Within r2SCAN, kyawthuite (BiSbO4) in C2/c (at 600 K) is found to have a third- to second-order force ratio F_3/F_2 in percent at classical thermal displacements of 19, a percent 4-phonon contribution to τ⁻¹ of heat-carrying phonons of 15 and a percentage contribution of tunneling to thermal conductivity of 12.
Within r2SCAN, cerium thioborate in Pna21 (temperature: 600 K) is found to have a third- to second-order force ratio F_3/F_2 in percent at classical thermal displacements of 23, a percent 4-phonon contribution to τ⁻¹ of heat-carrying phonons of 15 and a percentage contribution of tunneling to thermal conductivity of 31.